Q: What does SCAN+rVV10 give for Cs2PuCl6 [P-3m1] (+2.4% biaxial strain in the (11-20) plane)?
A: The magnetization M is 0.44 μB per atom.